Calculated properties

optB88-vdW on rev-vdW-DF2 geometries gives an ordered monolayer of the thiol C10H5F17S (R-SH → RS* + ½ H2, R = 1H,1H,2H,2H-perfluorodecyl) on unfunctionalized ZrN(100) (surface density 3.82 molecules per nm², 2 in each cell) (remark: this kind of calculation missed its lab check; such changes were mostly too negative; noisy by about 0.05 eV) a work function change upon coating of 2.64 eV.